DFT results

* Li4V2O5 (space group C2/m, monoclinic): r2SCAN mass density 3.71 g/cm³, E_compound − E_competing phases 45 meV/atom, crystal binding energy relative to isolated atoms 5.09 eV per atom
* AuO (space group C2/m, monoclinic): r2SCAN mass density 11.09 g/cm³, E_compound − E_competing phases 39 meV/atom, crystal binding energy relative to isolated atoms 3.21 eV per atom